crystal & symmetry & system & functional & remark & result \\
\hline
AlIn & #51 & - & LDA & - & density of states within about 0.4 eV of the Fermi level 0.445 states/eV per atom \\
Ni2Cu7 & #162 & (10-10) surface, film thickness 7.5 Å & HSE06 & - & density of states within about 0.2 eV of the Fermi level 0.318 states/eV per atom \\
RhAuSn2 & #164 & Fe_Rh, sublattice concentration 1/9 & r²SCAN & doubtful & net spin moment of the cell 2.435 μB \\
NbW5Mo4 & #123 & (110) surface, film thickness 6.7 Å & r²SCAN & - & mean distance to the nearest neighbour 2.674 Å; distance between the film's outermost nuclei 4.692 Å; shortest distance between two atoms 2.643 Å \\
skippenite (Bi2Se2Te) & - & C_Se, sublattice concentration 1/14 & rVV10 & doubtful: the moment doesn't fit the electron count, so bands are partly filled on this k-mesh & net spin moment of the cell 0.620 μB; largest spin moment on one atom 0.503 μB \\
Y2Fe3RuAs2P2 & #5 & - & LDA & doubtful: it includes the strain energy of another functional's geometry & energy of formation -0.92 eV/atom \\
GeSb4Se7 & #164 & Br_Se (site 3 of 4), sublattice concentration 1/28 & HSE06 & - & calculated widest gap near the Fermi level 0.255 eV; calculated gap between filled and empty levels 0.000 eV \\
WRu2 & #141 & (001) surface, film thickness 5.9 Å & r²SCAN+rVV10 & doubtful: it includes the strain energy of another functional's geometry & surface energy 3.88 J/m2 \\